Computed values

SrTiPt2Al (space group I-4m2) by r2SCAN meta-GGA -> V/N 20.2 Å³/atom
K3AgCu2Br8 (space group P-3m1) by r2SCAN+U+rVV10 -> V/N 30.1 Å³/atom
Y2NbPt4Ge3 (space group P-4m2) by r2SCAN meta-GGA -> V/N 18.7 Å³/atom
TiNi6Zn (space group P4/mmm) by r2SCAN meta-GGA -> V/N 11.2 Å³/atom
RbBiH2F8 (space group P-1) by r2SCAN+rVV10 -> V/N 14.6 Å³/atom
TiZn15 (space group P-6m2) by r2SCAN meta-GGA -> V/N 14.4 Å³/atom
Fe2RhPt (space group I4/mmm) by r2SCAN meta-GGA -> V/N 13.5 Å³/atom
Ba2Rh3Ir2B4 (space group Fmmm) by r2SCAN meta-GGA -> V/N 15.2 Å³/atom